DFT results

Crystal; Space group; System; Theory; Result
V3SiC2; P63/mmc; (10-10) surface, slab: large; RPBE; ΔE_O (RPBE) -0.946 eV
TiMoTc2; Fm-3m; -; DFT-r2SCAN; volume 14.8 Å³/atom
LiSnTe2; R-3m; -; DFT-r2SCAN; ΔHf -0.56 eV atom⁻¹
Mn4Co11Ge5; R-3m; (11-20) surface; DFT-r2SCAN; "r²SCAN adsorption energy of O -0.86 eV; r²SCAN adsorption energy of N -0.94 eV; difference in adsorption energies (N minus O) at the r²SCAN level -0.079 eV"
BiGeTe3; R-3; -; r2SCAN+rVV10; E_exf per unit area 17.2 meV Å⁻²
Zr2Hg3In3; P4mm; -; r2SCAN+rVV10; "shear modulus 46 GPa; E 119 GPa"
La3AuO; Pm-3m; (211) surface; r2SCAN+rVV10; E_vac − EF 2.73 eV
CuCdAlS3; Cm; antimony-for-sulfur substitution (Sb_{S}); r2SCAN, against HSE06's band edges; "EA − EV 1.00 eV; deepest defect energy level (above the VBM or below the CBM, whichever is closer) 0.93 eV; defect luminescence band maximum 0.80 eV; classical energy barrier to non-radiative capture at the defect 0.81 eV"